Computed values

r²SCAN+rVV10 run on AgGa(IO3)4 [P-1] finished: elastic constant (C45) = 3.9 GPa, elastic constant (C46) = 1.5 GPa, elastic constant (C56) = -7.7 GPa
r2SCAN run on CoNi [P-3m1] finished: elastic constant (C11) = 384 GPa, elastic constant (C12) = 164 GPa, elastic constant (C13) = 117 GPa, elastic constant (C33) = 413 GPa, elastic constant (C44) = 82.9 GPa, elastic constant (C14) = -6.1 GPa